Calculations on Nb₅Si₃ (space group #140) with r2SCAN meta-GGA yield a lightness in the CIE L*a*b* color space of 76, a CIELAB red-green coordinate a* of 3, a CIE 1976 b* coordinate of 3 and a chroma in the CIE L*a*b* colour space of 4.
With r2SCAN meta-GGA, we obtain for Sc₃Mg₂Ag₄ (space group #164) a lightness in the CIE L*a*b* color space of 76, a CIELAB red-green coordinate a* of 5, a CIE 1976 b* coordinate of 3 and a chroma in the CIE L*a*b* colour space of 6.
With r²SCAN+rVV10, we obtain for HfNbSe4 (space group P2/m) a lightness in the CIE L*a*b* color space of 62, a CIELAB red-green coordinate a* of 7, a CIE 1976 b* coordinate of 10 and a chroma in the CIE L*a*b* colour space of 12.
Calculations on SrNiAs (space group #194) with r2SCAN meta-GGA yield a lightness in the CIE L*a*b* color space of 72, a CIELAB red-green coordinate a* of -10, a CIE 1976 b* coordinate of 19 and a chroma in the CIE L*a*b* colour space of 22.
Calculations on AgCo₂Se₄ (space group #227) with r2SCAN meta-GGA yield a lightness in the CIE L*a*b* color space of 73, a CIELAB red-green coordinate a* of -2, a CIE 1976 b* coordinate of 4 and a chroma in the CIE L*a*b* colour space of 4.
With r2SCAN meta-GGA, we obtain for Ca₂YGa₄ (space group #71) a lightness in the CIE L*a*b* color space of 77, a CIELAB red-green coordinate a* of -2, a CIE 1976 b* coordinate of 6 and a chroma in the CIE L*a*b* colour space of 7.
With r2SCAN meta-GGA, we obtain for Sc₈GeAs₃Se₄ (space group #166) a lightness in the CIE L*a*b* color space of 65, a CIELAB red-green coordinate a* of 1, a CIE 1976 b* coordinate of 0.00 and a chroma in the CIE L*a*b* colour space of 1.
With r2SCAN meta-GGA, we obtain for Sr₃IrGe₃ (space group #63) a lightness in the CIE L*a*b* color space of 73, a CIELAB red-green coordinate a* of -2, a CIE 1976 b* coordinate of 5 and a chroma in the CIE L*a*b* colour space of 5.
Calculations on AgAu₅Zn₄ (space group #123) with r2SCAN meta-GGA yield a lightness in the CIE L*a*b* color space of 89, a CIELAB red-green coordinate a* of 4, a CIE 1976 b* coordinate of 9 and a chroma in the CIE L*a*b* colour space of 10.
Calculations on MnRu₂As (space group #225) with r2SCAN meta-GGA yield a lightness in the CIE L*a*b* color space of 76, a CIELAB red-green coordinate a* of -1, a CIE 1976 b* coordinate of -2 and a chroma in the CIE L*a*b* colour space of 2.
Calculations on Mg₃Al₁₃ (space group #38) with r2SCAN meta-GGA yield a lightness in the CIE L*a*b* color space of 95, a CIELAB red-green coordinate a* of -1, a CIE 1976 b* coordinate of -1 and a chroma in the CIE L*a*b* colour space of 2.
Calculations on YPtP (space group #194) with r2SCAN meta-GGA yield a lightness in the CIE L*a*b* color space of 69, a CIELAB red-green coordinate a* of -1, a CIE 1976 b* coordinate of 4 and a chroma in the CIE L*a*b* colour space of 4.
Calculations on MgZrNiIr (space group #216) with r2SCAN meta-GGA yield a lightness in the CIE L*a*b* color space of 70, a CIELAB red-green coordinate a* of -6, a CIE 1976 b* coordinate of 0.00 and a chroma in the CIE L*a*b* colour space of 6.
With r2SCAN meta-GGA, we obtain for TaNb₁₄Mo (space group #123) a lightness in the CIE L*a*b* color space of 79, a CIELAB red-green coordinate a* of 2, a CIE 1976 b* coordinate of -2 and a chroma in the CIE L*a*b* colour space of 3.
Calculations on Sc2CoP (space group P21/m) with r2SCAN meta-GGA yield a lightness in the CIE L*a*b* color space of 80, a CIELAB red-green coordinate a* of -1, a CIE 1976 b* coordinate of 5 and a chroma in the CIE L*a*b* colour space of 5.
Calculations on Y₂ScCu₃Ga₄ (space group #115) with r2SCAN meta-GGA yield a lightness in the CIE L*a*b* color space of 81, a CIELAB red-green coordinate a* of -1, a CIE 1976 b* coordinate of 14 and a chroma in the CIE L*a*b* colour space of 14.